TiN(111), with a full layer of NH in the places of the next N, W atom (in F5W; bonded to 5 F, and to N of the surface) of the adsorbed product of the step N-H* + WF6 → N-WF5* + HF, coverage 1.08 per nm² by PBEsol ΔSCF on r2SCAN+rVV10 geometries (remark: its lab check passed, but had no case like this; an idealized termination; its calibration, in a metal, may not carry over; the product may have lower forms; less sure for a transition metal in a compound) → EB(W 4f7/2) (EF = 0, calibrated to one experimental line) 34.21 eV